InGaZnO4 in a low-density amorphous state at 5.53 g/cm³, O atom (bonded to 4 In; 3.26 Å from the defect) at an O vacancy (charge 0; the missing O was bonded to 4 In; nearest metals In at 2.0 Å, In at 2.1 Å, In at 2.5 Å, In at 2.5 Å and Ga at 3.5 Å) by HSE06 on r2SCAN geometries (remark: such values missed their lab check; a learned potential made the glass) => NQCC C_Q for ¹⁷O -2.72 MHz